Formula  Space group  Case  Theory  Remark  Result
CdInAlO4  R3m  -  DFT (PBEsol)  doubtful  mean electronic relative permittivity 4.644; long-wavelength refractive index (mean over directions) 2.155
GeZrSi2O8  I-4m2  -  DFT (PBEsol)  -  electron effective mass 0.38 m_e
trigonal Cd2SbCl  P3m1, #156  -  PET-OMat-S (machine-learned potential)  -  volume 30.9 Å³/atom
BiCl3  -  sheet, -0.8% uniaxial strain in its plane, at right angles to a shortest lattice vector  DFT-LDA  -  ionization potential 7.83 eV